We ran rev-vdW-DF2//r2SCAN+rVV10 on the reaction [C6H5S]* + Mo(CO)6 → [C6H5S]Mo(CO)5* + CO at a full inhibitor layer of benzenethiol (bound by PhSH + NH2* → C6H5S* + NH3; 3.4 per nm²) on amorphous Si₃N₄ with surface densities of 4.3 NH₂ and 4.3 NH per nm² (1.16 nm² cell) (remark: not checked against measurements; its edge-sharing tetrahedra may be unusually reactive; one patch of a glass that a learned potential made; the slab has a lower form) and found that its reaction energy from the separated reactants to the adsorbed products is 1.79 eV.

We ran HSE06 on r2SCAN+rVV10 geometries on GaN in the flat-layer P6_3/mmc-type hexagonal structure (planarity imposed), with Ca on 16.7% and Si on 16.7% of cation sites (stress-free, one quasi-random Ga32Ca8Si8N48 cell) (remark: not checked against measurements) and found that its ΔEv relative to wurtzite (anion alignment) is 0.23 eV and its CBO with respect to the wurtzite phase (anion-aligned, positive if higher than in wurtzite) is -0.23 eV.

When the 10 O atoms (those within 4 Å of the defect) at an O vacancy (charge 0; the missing O was bonded to 2 In, 1 Ga and 1 Zn; nearest metals Ga at 1.7 Å, In at 2.1 Å, In at 2.4 Å, Zn at 2.7 Å and Zn at 2.9 Å) in amorphous In-Ga-Zn oxide (In:Ga:Zn = 2:1:3) is calculated with DFT-r2SCAN (remark: not checked against measurements; a learned potential made the glass; it may ionize in a larger cell), the average defect-induced change in the initial-state O 1s binding energy of the same atoms is 0.12 eV.

When HfO₂ with the antipolar Pbca structure (clamped to the polar phase's (011) plane at +2% biaxial strain, in its own lowest orientation) is calculated with DFT (LDA) (remark: not checked against measurements), the minimum pseudocubic lattice parameter is 4.954 Å, the intermediate pseudocubic lattice parameter is 5.019 Å and the longest pseudocubic lattice parameter is 5.286 Å.

When Bi on C's site in 4H-SiC (P63mc) (on the 2b site with 4 Si neighbours at a mean 1.88 Å, with the pure elements as reservoirs) is calculated with r2SCAN with HSE06 band edges (remark: not converged with the cell's size; not checked against measurements), the defect formation enthalpy with the Fermi energy at midgap is 8.90 eV and the preferred defect charge q with the electron chemical potential at mid-gap is 1 e.

We ran DFT (LDA) on polar o-HfO₂ with 18.8% of the cations replaced by Sm and 4.69% of the O sites left vacant as compensation (stress-free, one quasi-random Hf26Sm6O61 cell) (remark: the polar phase is strongly distorted) and found that its mean static relative permittivity at constant strain is 24.7, its κ along the long axis a (static, fixed strain) is 21.5, its clamped static relative permittivity along b is 24.0 and its εcc(0) at fixed strain, c being the polar axis is 28.8.

We ran RPBE + a Boltzmann size-effect model on LuNi₄B (P6/mmm, #191) (averaged over orientations, single crystal with fully diffuse surfaces) (remark: not checked against measurements; its bulk resistivity comes from a calculation that missed its lab check) and found that its electrical resistivity at T = 295 K for a square cross-section interconnect line with 5 nm width is 61.6 uOhm cm, its electrical resistivity at T = 295 K for a square cross-section interconnect line with 10 nm width is 41.4 uOhm cm, its electrical resistivity at T = 295 K for a square cross-section interconnect line with 20 nm width is 31.1 uOhm cm and its electrical resistivity at T = 295 K for a square cross-section interconnect line with 50 nm width is 25.1 uOhm cm.

When HfCp2Me2 adsorbed on amorphous SiO2 with 4.1 OH per nm² (coverage 0.69 per nm², intact) is calculated with r2SCAN+rVV10 (remark: one small patch, and a learned potential made the glass; the surface is metastable, as it has a lower form), the net atoms-in-molecules (Bader) charge on the adsorbate is 0.06 e and the ΔE_vac on adsorption is -0.06 eV.

When an O atom (bonded to C and As; one of 3 alike) of gaseous triethoxyarsine (As(OEt)3) (isolated molecule) is calculated with RPBE ΔSCF on r2SCAN+rVV10 geometries (remark: its lab check passed, but lacked some of these elements), the oxygen 1s ionisation energy referred to the vacuum level and calibrated against one measured line is 537.21 eV and the O 1s chemical shift referenced to the oxygen atom bonded to 2 H in the free H₂O molecule is -2.69 eV.

When the bromine–hafnium neutral-atom pair in isolation (lowest electronic state found, spin-unrestricted) is calculated with scalar-relativistic r2SCAN, the net number of unpaired electrons at 0.35 Å is 1, the net number of unpaired electrons at 0.4 Å is 1, the net number of unpaired electrons at 0.45 Å is 1, the net number of unpaired electrons at 0.5 Å is 1, the net number of unpaired electrons at 0.6 Å is 1 and the net number of unpaired electrons at 0.7 Å is 1.

When the CHCNC* fragmentation step giving CHC* + CN* on an IrAl(110) slab with an Al/Ir mixed termination is calculated with RPBE//rev-vdW-DF2, the energy barrier for the surface reaction from the adsorbed initial state is 0.26 eV.

We ran rev-vdW-DF2 on the elementary step CCC* → C2* + C* on the Si-terminated (111) surface of C54-TiSi₂ (remark: the surface itself rearranges) and found that its d(C–C) at the saddle point for the bond being cleaved is 2.13 Å, its modulus of the imaginary harmonic frequency of the transition structure on a rigid slab is 504 cm-1, its total net Bader charge of the adsorbed species in the TS geometry is -4.23 e and its ZPVE correction to the forward barrier height is -0.06 eV.

When a substitutional N impurity at the O site next to a substitutional Si impurity at the Ga site in monoclinic gallium oxide (charge 0, on the O site with 4 Ga at 1.87 to 2.07 Å and the Ga site with 4 O at 1.84 to 1.87 Å, atom: N with 1 Si at 1.70 Å and 3 Ga at 1.98 to 2.05 Å, part of the defect) is calculated with r2SCAN ΔSCF (remark: such values missed their lab check), the N 1s XPS chemical shift vs. N on the O site (q = -1) is 0.66 eV, the initial-state component of the N 1s XPS chemical shift, referenced to nitrogen substituting for oxygen in the -1 charge state is 0.47 eV and the core-hole screening contribution to the N 1s binding-energy shift with respect to substitutional N_O with charge -1 is 0.19 eV.

We ran DFT-PBEsol on Cu_5 adsorbed on the (2×2) O(hcp)/Ru(0001) surface at 0.25 ML O coverage (unreacted with the surface) (remark: the same calculation in r2SCAN+rVV10 missed its lab check; rests on an intact structure that is metastable against reacting with the surface) and found that its energy of the heaped or upright form less the flat-lying form is 0.61 eV.

We ran PBE0-D3(BJ)//ωB97M-V on the gas-phase reaction SiH3(GeH3) → SiH2 + GeH4 (remark: the same calculation in ωB97M-V missed its lab check; the saddle lies below the separated products) and found that its one-step enthalpy of the transition state relative to the reactants at 298 K is 193.1 kJ/mol.

When the indium–iridium neutral-atom pair in isolation (lowest electronic state found, relative to the separate atoms) is calculated with scalar-relativistic Hartree-Fock (remark: not checked against measurements), the interaction energy at a separation of 0.4 Å is 8303.1 eV, the interaction energy at a separation of 0.45 Å is 5759.3 eV, the interaction energy at a separation of 0.5 Å is 4124.5 eV, the interaction energy at a separation of 0.6 Å is 2268.8 eV, the interaction energy at a separation of 0.7 Å is 1303.0 eV and the interaction energy at a separation of 0.8 Å is 765.9 eV.